rev-vdW-DF2//r²SCAN+rVV10 gives the reaction O-MoCl4* + AlEt3 → O-MoEtCl3* + AlEt2Cl (ligand swap with a co-reactant; following O-H* + MoCl5 → O-MoCl4* + HCl; the grafted Mo is bonded to one O of the surface) on α-cristobalite SiO2(101) with 4.9 Q3 silanols (single Si-OH) per nm² (surface supercell of 1.63 nm²) (remark: not checked against measurements; its electronic state is in doubt) an adsorption energy prior to reaction, negative for binding of -1.01 eV.

r²SCAN+rVV10 predicts that the reaction O-H* + Hf(MeCp)2Me(OMe) → O-Hf(MeCp)2(OMe)* + CH4 (Hf(MeCp)2Me(OMe) = methoxo(methyl)bis(methylcyclopentadienyl)hafnium) at a full inhibitor layer of trimethoxy(propyl)silane (bound by Si(nPr)(OMe)3 + H* → SiC5H13O2* + CH4O; 2.5 per nm²), less one molecule per cell, on a-HfO2 slab with 6.7 surface OH per nm² (supercell area of 1.19 nm²) (remark: a spectator ligand has slipped on or left its metal; one patch of a glass that a learned potential made) has a d(H–C) of the reacting pair at the TS of 1.61 Å, a d(Hf–O) of the reacting pair at the TS of 2.08 Å, a d(O–H) of the reacting pair at the TS of 1.04 Å and a d(Hf–C) of the reacting pair at the TS of 2.59 Å.

HSE06-D3//r²SCAN+rVV10 predicts that pyridine adsorbed on Si0.5Ge0.5(100), with OH on each dimer's Si and H on its Ge, on alternate sides of the row (0.82 intact molecules per nm²) (remark: not checked against measurements; one random arrangement of the alloy) has a binding energy to the surface (negative if bound) of -0.85 eV.

r²SCAN+rVV10 predicts that a freestanding rutile-type TiO2 (P42/mnm) nanosheet with (110) faces and a thickness of 4 cation layers (2×1 supercell, 5 H2O adsorbed on each surface per 38 Å² cell) (remark: not checked against measurements; some molecules are loosely bound and turn easily; sensitive to the arrangement of H; the k-mesh can miss a band edge) has a two-surface average ionization energy (IE) of 6.78 eV, an EA (average of both surfaces) of 4.39 eV and a computed electronic band gap (counting any surface states) of 2.4 eV.

rev-vdW-DF2 gives CH3C(CH)CH2 adsorbed on RhAl(110) exposing both Al and Rh atoms a shortest interfacial C–Rh bond, adsorbate C to surface Rh of 2.11 Å, a shortest interfacial C–Al bond, adsorbate C to surface Al of 2.17 Å and a maximum C–C bond distance in the adsorbate of 1.51 Å.

ωB97M-V//ωB97X-D3(BJ) gives CrOBr → CrO + Br (gas phase) (remark: not checked against measurements) a ΔE_diss(0 K) of 3.65 eV.

r²SCAN+rVV10 gives a freestanding (011)-oriented Hf0.5Zr0.5O2 thin film 6 cation layers thick, cut from the ferroelectric orthorhombic Pca2_1 phase (polar direction c, Hf/Zr/Hf/Zr plane sequence, per 37 Å² cell the positive face gains 1 F⁻ and the negative face has as many O replaced with F) (remark: not checked against measurements) a surface energy (mean of both faces, relative to the crystal and free HF and H2O at 0 K) of 1.2 J/m², an E_rel w.r.t. bulk monoclinic P21/c, HF(g) and H2O(g) at 0 K of 507.8 meV per cation, a bulk energy of the parent phase with respect to monoclinic P21/c bulk of 38.7 meV per cation, a reaction energy ΔEr of the bare film with HF, releasing H2O, per pair of charges placed on the faces (negative if exothermic) of -4.252 eV, a vacuum level of the positively polarized surface relative to the negatively polarized surface of 1.89 eV and a change in ionization potential relative to the bare film (from the bulk VBM, averaged over both surfaces) of 0.70 eV.

PBE0-D3(BJ) on r²SCAN+rVV10 geometries gives one N2 molecule in hydrogenated amorphous silicon nitride (SiN:H) with 20% H (modelled as Si44N62H26) (remark: not checked against measurements; the glass is a bond-switching model; for the intact gas, which may also react with the glass) a median over 5 cells of the minimum solution energy (relative to the free gas, negative if bound) of 0.08 eV.

PBEsol (partly with r²SCAN force constants) + T-matrix and Boltzmann transport gives a beryllium-on-aluminum substitution (Be_Al) in α-aluminum oxide in R-3c, rhombohedral (off-centre Be configuration, q = -1, n_def = 1 × 10^20 cm^-3, phonon–electron scattering omitted) (remark: the same calculation in r2SCAN missed its lab check on dopants that give free carriers; the defect's scattering is probably a little low) an avg. phonon-defect scattering rate (ΔIFC only, f = 2 THz) of 0.31 ns⁻¹, an avg. phonon-defect scattering rate (ΔIFC only, f = 3 THz) of 3.0 ns⁻¹, an avg. phonon-defect scattering rate (ΔIFC only, f = 4 THz) of 99 ns⁻¹, an avg. phonon-defect scattering rate (ΔIFC only, f = 6 THz) of 67 ns⁻¹, an avg. phonon-defect scattering rate (ΔIFC only, f = 8 THz) of 74 ns⁻¹ and an avg. phonon-defect scattering rate (ΔIFC only, f = 12 THz) of 86 ns⁻¹.

PBEsol + dilute-defect thermodynamics predicts that CuAl in C2/m, monoclinic (0.2 at% Cu above stoichiometry, axes chosen so that β = 125°) (remark: the same calculation in r2SCAN missed its lab check on diffusion in compounds; a lower path may exist) has an effective activation energy for diffusion along a via the Al antisite-vacancy pair at 300 °C (formation + migration) of 2.84 eV and an effective activation energy for diffusion along a via the Cu antisite-vacancy pair at 300 °C (formation + migration) of 2.31 eV.

PBEsol on r²SCAN geometries gives Ca solute atom at an Zn lattice site, coherent TB on (111), in zinc(II) selenide in F-43m, cubic (rotation twin, q = 0) (remark: not checked against measurements) an E_seg at the site nearest the fault plane, negative for binding of -0.032 eV and a segregation energy at the lowest-energy site near the fault (negative = bound) of -0.061 eV.

ωB97X-D3(BJ) predicts that the gas-phase reaction SiCl3(CH2CH2CH3) + Si(O)(OSiH3)3 → SiCl3(CHCH2CH3) + Si(OH)(OSiH3)3 (second reactant: a molecular model of a non-bridging oxygen, which is an Si-O radical; surface modeled: silica) has a ΔS‡ (298 K, 1 bar, doublet path, vs. separated reactants) of -222.4 J/(mol K) and a ΔZPE‡ (doublet, relative to separated reactants) of -5.7 kJ mol⁻¹.

harmonic transition-state theory on RPBE//rev-vdW-DF2 predicts that the elementary step Al(CH3)F2* → AlF2* + CH3* on CoAl(110) with mixed Al/Co termination (remark: no saddle, as the path falls straight to the products) has a log10 of the forward rate coefficient in s⁻¹ at 200 °C of 8.2, a log10 of the forward rate coefficient in s⁻¹ at 300 °C of 8.8, a log10 of the forward rate coefficient in s⁻¹ at 400 °C of 9.3, a log10(k_rev/s⁻¹) at 300 °C, per site at unit coverages of 7.7 and a base-10 logarithm of the reactive sticking coefficient at 300 °C of -0.9.

ωB97M-V/SMD//B3LYP-D4 predicts that the aqueous reaction Si(CH3)3(OSi(OH)3) + HF → SiF(CH3)3 + Si(OH)4 (undissociated molecules at 1 mol/L in pure water, no explicit solvent) (remark: checked against only a few measurements; the continuum hydrates HF too weakly) has a change in Gibbs energy on reaction at 25 °C of -38.7 kJ mol⁻¹ and a change in electronic energy on reaction of -29.1 kJ mol⁻¹.

optB88-vdW//PBE0-D3(BJ) gives the gas-phase reaction CH3C(O)CHCCH2 → CH2CCHCO + CH3 (remark: not checked against measurements) a ΔrH(298 K) of 342.6 kJ mol⁻¹.

r²SCAN+rVV10 predicts that a freestanding (101)-oriented ZrO2 thin film 8 cation layers thick, cut from the ferroelectric orthorhombic Pca2_1 phase (polar axis ∥ c, 1 (O → 2 F)/37 Å² on each face, +/− faces defined by as-cut P) (remark: not checked against measurements; the film left that phase as it relaxed, and what it became depends on the search) has a mean bond length of F bound to 1 cation (at the polarization's positive face) of 1.92 Å, a mean Bader charge of F bound to 1 cation (at the polarization's positive face) of -0.70 e, a mean bond length of fluorine with 2 cation neighbours on the positively polarised face of 2.20 Å, a mean Bader charge qB of μ_2-F at the surface on the positive side of the polarization of -0.78 e, a mean bond length of oxygen with 3 cation neighbours on the positively polarised face of 2.11 Å and a mean Bader charge qB of μ_3-O at the surface on the positive side of the polarization of -1.30 e.

LAK on r²SCAN geometries gives SiGe (space group F-43m) doped with 7.3×10²⁰ cm⁻³ In occupying 3.12% of the Ge sublattice (periodically doped ordered alloy, neutral impurities, r2SCAN cell parameters from before doping, excluding SOC) (remark: the same calculation in HSE06 missed its lab check) a computed bandgap shift of the undoped host with the same number of holes and a uniform compensating background of 0.015 eV, a hole optical mass in the jellium-doped pure host at equal carrier density of 0.335 m₀ and an unscreened plasma energy of the pristine host with as many holes and a uniform compensating background charge of 1.74 eV.

r²SCAN molecular dynamics predicts that the recoil ejection of SiF from the surface of Si(100)-(2×1), with one Cl on each dimer atom, then modified (Cl replaced by F: 5.1 per nm²) (kick along the outward normal to the group SiF as a whole, which has 3 Si-Si bonds to the surface and whose Si lies 1.93 Å below the highest atom, 1.18 nm² cell at 0 K, one trajectory after a recoil of 8.482 eV) has an attractive force drawing SiF back to the surface after 103.2 fs of 0.63 eV/Å, an attractive force drawing SiF back to the surface after 126.07 fs of 0.40 eV/Å and an attractive force drawing SiF back to the surface after 155.49 fs of 0.15 eV/Å.

DFT-r2SCAN predicts that an extra zinc atom in a borosilicate glass with four B to 15 Si atoms (charge state q = 0, arithmetic mean over cells) (remark: the glass is a bond-switching model) has a Bader charge of Zn at the transition state of migration of 0.14 e, a saddle-point net spin moment for migration of 0 Bohr magnetons, a shortest interatomic distance to Zn at the migration transition state of 2.58 Å and a host strain energy at the saddle point of the hop of 0.36 eV.

LAK on r²SCAN geometries predicts that an O atom (bonded to 4 In; 3.93 Å from the defect) at an O vacancy (charge 0; the missing O was bonded to 3 In; nearest metals In at 1.7 Å, In at 1.8 Å, In at 2.2 Å, In at 3.2 Å and Ga at 3.6 Å) in amorphous indium gallium zinc oxide with an atomic ratio of In:Ga:Zn = 3:1:1 (remark: such values missed their lab check; a learned potential made the glass) has a ¹⁷O quadrupolar coupling constant C_Q of 2.52 MHz.

DFT-r2SCAN gives an O atom (bonded to 1 In and 3 Zn; 3.77 Å from the defect) at interstitial H (charge -1; as a hydroxyl; nearest metals Zn at 2.5 Å, Zn at 2.6 Å, In at 2.7 Å, In at 2.9 Å and Zn at 2.9 Å) in amorphous indium gallium zinc oxide with an atomic ratio of In:Ga:Zn = 2:1:3 (remark: such values missed their lab check; a learned potential made the glass; it may ionize in a larger cell; metals trap two of the electrons, and in HSE06 such forms are almost never as stable as charge +1) a ¹⁷O quadrupolar coupling constant C_Q of 2.35 MHz and an EFG asymmetry parameter η of 0.25.

scalar-relativistic LDA gives an isolated pair of neutral O and Pt atoms (lowest electronic state found, relative to the separate atoms) (remark: not checked against measurements; lacks spin-orbit coupling, which matters here) a V(r = 0.8 Å) of 155.8 eV, a V(r = 0.9 Å) of 88.63 eV, a V(r = 1 Å) of 49.38 eV, a V(r = 1.1 Å) of 25.64 eV, a V(r = 1.2 Å) of 11.18 eV and a V(r = 1.3 Å) of 2.574 eV.

detailed balance with unit sticking on optB88-vdW//rev-vdW-DF2 gives CH3OH adsorbed on the Ir (111) facet (remark: the same calculation in rev-vdW-DF2 missed its lab check on binding energies) a base-10 logarithm of the desorption rate constant in s⁻¹ at 200 °C of 9.4, a base-10 logarithm of the desorption rate constant in s⁻¹ at 300 °C of 10.5 and a base-10 logarithm of the desorption rate constant in s⁻¹ at 400 °C of 11.3.

r²SCAN+rVV10 predicts that a bilayer of α-In2Se3-type Ga2S3 (fourfold side down) in AbBcA CbBaC stacking (sites labeled bottom to top, uppercase for anions and lowercase for cations) (remark: not checked against measurements) has an Ev relative to the top-surface vacuum level (maximum at k = 0.31 × ΓM from Γ) of -7.158 eV, a layer 1 contribution to the VBM (layers counted from the bottom) of 0.00 %, a layer 2 contribution to the VBM (layers counted from the bottom) of 100 %, a M-valley conduction band edge Ec relative to the vacuum level on the upper side of -6.567 eV, a proportion of the conduction-band-edge state localised in layer 1 from the bottom of 99 % and a proportion of the conduction-band-edge state localised in layer 2 from the bottom of 1 %.

HSE06 on r²SCAN geometries predicts that an O atom (bonded to 1 In and 2 Ga; to 2 In and 1 Ga without the defect; 1.48 Å from the defect) at an O vacancy (charge +2; the missing O was bonded to 1 In and 2 Ga; nearest metals Ga at 2.0 Å, In at 2.4 Å, Ga at 2.6 Å, Zn at 2.6 Å and In at 3.2 Å) in amorphous indium gallium zinc oxide with an atomic ratio of In:Ga:Zn = 1:2:1 (remark: such values missed their lab check; a learned potential made the glass; includes a lasting rearrangement of the glass) has a ¹⁷O quadrupolar coupling constant C_Q of 5.58 MHz.

HSE06 on r²SCAN geometries gives an In atom (bonded to 5 O; to 6 O without the defect; 2.66 Å from the defect) at an O vacancy (charge +2; the missing O was bonded to 3 In and 1 Ga; nearest metals In at 2.4 Å, In at 2.4 Å, In at 2.7 Å, Ga at 3.0 Å and Ga at 3.5 Å) in amorphous In-Ga-O with In:Ga = 3:1 (remark: such values missed their lab check, which had only other elements; a learned potential made the glass; includes a lasting rearrangement of the glass) a C_Q(¹¹⁵In) of -284 MHz.

r²SCAN+rVV10 predicts that rock salt AlN with Dy on 33.3% of the cation sites (stress-free, one quasi-random Al32Dy16N48 cell) (remark: not checked against measurements) has an a-axis lattice constant of 4.450 Å.

r²SCAN-D4//ωB97X-D3(BJ) gives gas-phase ligand exchange between AlF3 and SiCl4 to form AlClF2 and SiCl3F (remark: not checked against measurements) a ΔrH(298 K) of -31.5 kJ mol⁻¹.

DFT-r2SCAN gives an O atom (bonded to 2 In and 1 Ga; 3.00 Å from the defect) at interstitial H (charge +1; as a hydroxyl; nearest metals Zn at 2.5 Å, In at 2.6 Å, In at 2.9 Å, In at 3.1 Å and Ga at 3.2 Å) in amorphous indium gallium zinc oxide with an atomic ratio of In:Ga:Zn = 4:2:3 (remark: not checked against measurements; a learned potential made the glass; without the cell's charged background, about 0.2 eV higher per unit of positive charge; with the core hole its sign may differ) an O 1s BE shift (initial state only) vs. mean O BE of the defect-free film of 0.14 eV and a defect-induced initial-state shift in the O 1s binding energy of the same atom of 0.08 eV.

transition-state theory on ωB97M(2)//PBE0-D3(BJ) with Lindemann falloff predicts that the gas-phase reaction Pt(MeCp)(CH3)3 → Pt(CH3)2 + cyclo[C(CH3)CH(CH3)CHCHCH] (remark: the same calculation in ωB97M-V missed its lab check on main-group rates) has a log10(k_uni/s⁻¹) at 300 °C, 100 Pa N2 buffer gas of -4.6.

DFT-r2SCAN predicts that an isolated [001] nanowire with a diameter of 0.63 nm, made of titanium aluminide in P4/mmm, tetragonal (indices of the four-atom cell, 8 atoms per repeat, as Al4Ti4) (remark: magnetic here, unlike the bulk, perhaps spuriously) has a Fermi-level DOS per atom of 0.385 states/(eV atom).

DFT-PBEsol gives the coincidence interface of tetragonal MoSi2(110) with Ti(0001) (4:9 lattice match, 0.1° rotation, strains of 2.8% and 2.5% in Ti) (remark: not checked against measurements; an idealized interface) a W_sep, cleavage plane in MoSi2 behind its interfacial layer of 4.13 J/m².